First-principles data

Task: estimate the DFT (r2SCAN) result for the (010) surface of Sr3TiTa4O15 [Pc] (remark: may be polar).
Answer: surface energy 1.38 J/m2

Q: What does G0W0 from r²SCAN give for In2SbP [I-42d]?
A: The electrons' onset of fast impact ionisation by G0W0 is 4.93 eV, the calculated band gap by G0W0, as the ionisation rates use it is 0.72 eV, the holes' onset of fast impact ionisation by G0W0 is 3.8 eV and the lifetime of electrons 15 eV above the conduction bottom by G0W0 is 0.47 fs.

Task: estimate the r²SCAN+U+rVV10 result for NbCuO3F [P-1].
Answer: magnetic moment 0.00 μB/atom

Task: estimate the DFT (r2SCAN) result for orthorhombic Sr2Ge (element: Ge).
Answer: mean screening shift of Ge 3d5/2 -0.08 eV